First-principles data

| formula | space group | case | theory | surface energy [J/m²] |
|---|---|---|---|---|
| strontium nitride Sr2N | R-3m | (10-14) surface | DFT (r2SCAN) | 0.43 |